Simulation summary

At the LAK ΔSCF on r²SCAN geometries level, a Zn atom (with a share of the trapped electrons; neighbours O at 1.99, 2.00 and 2.18 Å; nearest metal Ga at 2.51 Å; 1.81 Å from the defect) at an O vacancy (charge 0; the missing O was bonded to 1 In, 1 Ga and 2 Zn; nearest metals Ga at 1.7 Å, Zn at 1.8 Å, Zn at 2.3 Å, In at 2.4 Å and Zn at 3.2 Å) in amorphous InGaZnO4 (remark: not checked against measurements; a learned potential made the glass) shows a Zn 2p core-level shift (CLS) from the mean Zn binding energy in the pristine film of -0.22 eV.